Computed values

Compound & Symmetry & Method & ΔH$_{f}$ [eV/atom] \\
\hline
MoZnB$_{4}$ & Immm, orthorhombic & BEEF-vdW & 0.00 \\
KICl$_{2}$ & P6$_{3}$/mmc, hexagonal & MACE-MPA-0 (machine-learned potential) & -1.26 \\